First-principles data

r²SCAN predicts that Rb2CmF6 (P-62m) has a field gradient Vzz (Rb) of 6.04 ×10²¹ V/m², a field gradient's asymmetry (Rb) of 0.38, a quadrupole coupling size (Rb) of 19.5 MHz and a highest NQR line (Rb) of 9.98 MHz.
r2SCAN+rVV10 predicts that Y8SiTe4S3 (R-3m) has an interband ε2 (3 eV) of 5.8 and an interband ε2 (5 eV) of 7.9.